DFT results

Au5Ca6Pd (#65) was studied in r²SCAN, where its C44 equals 25.2 GPa, its C55 equals 25.5 GPa and its C66 equals 20.2 GPa.

AsClCu2O4 (#11) was studied in r²SCAN, where its C11 equals 76.1 GPa, its C12 equals 51.0 GPa, its C13 equals 44.7 GPa, its C22 equals 122 GPa, its C23 equals 60.1 GPa and its C33 equals 204 GPa.

Within r2SCAN+rVV10, vanadium oxytrifluoride (VOF3) (#8) is found to have a C11 of 48.5 GPa, a C12 of 8.2 GPa, a C13 of 12.7 GPa, a C22 of 35.2 GPa, a C23 of 13.1 GPa and a C33 of 64.4 GPa.

neodymium oxyfluoride (NdOF) (#62) was studied in r²SCAN, where its C44 equals 37.8 GPa, its C55 equals 54.3 GPa and its C66 equals 51.9 GPa.